Formula; Symmetry; Method; Result
TaV3Ru4; R-3m; r²SCAN; "average Bader volume of Ta 12.6 Å^3; average Bader volume of V 9.7 Å^3; average Bader volume of Ru 17.9 Å^3"
RhIrIn2; Pmmm; r²SCAN; formation energy per atom -0.3 eV/atom
Sc5Ir6In; Immm; r²SCAN; volume per atom 17 A^3/atom
Sc3PdPt2Ga3; P-62m; r²SCAN; "reflectance (λ = 450 nm) 46 %; reflectance (λ = 550 nm) 57 %; reflectance (λ = 633 nm) 55 %; reflectance (λ = 650 nm) 54 %"